Task: estimate the r²SCAN result for tetragonal Zr3Si(100) surface (No. 86) (Zr-terminated, with Si and Zr beneath).
Answer: outer atoms move out from slab middle (Zr) -0.13 Å

Task: estimate the r²SCAN result for the (110) surface of Ca2V2O7(O2) (C2/c) (ending in 2 O over CaO2, from the bulk band edges).
Answer: electron affinity 4.38 eV

Q: What does r2SCAN+U give for the (110) surface of MnGa2O4 (Fd-3m) (ending in half a plane of Ga over O, from the bulk band edges)?
A: The ionization energy is 6.05 eV.

Task: estimate the r²SCAN result for monoclinic TaNbC(20-1) surface (No. 12) (Nb-terminated, with C beneath).
Answer: outer atoms move out from slab middle (Nb) -0.13 Å